DFT results

Task: estimate the DFT (PBEsol) result for the (010) surface of TiAs2 in Pnnm (9.8 Å film).
Answer: E_vac − E_F 4.70 eV

Q: What does PBE+D3(BJ) give for a freestanding sheet of ordered Zr0.5Ti0.5Se2 in P2/m, No. 10 (thickness 1 layer) (remark: doubtful)?
A: The E_vac − E_F is 5.25 eV.

Q: What does DFT (PBE) give for the WHf3O8(100) surface in Cmmm, No. 65 (t_film = 3.4 Å)?
A: The E_vac − E_F is 6.32 eV.

Q: What does DFT (r2SCAN) give for a neutral missing Se atom in a sheet of TiSSe (supercell size: 36 atoms) (remark: doubtful)?
A: The E_vac − E_F is 5.39 eV.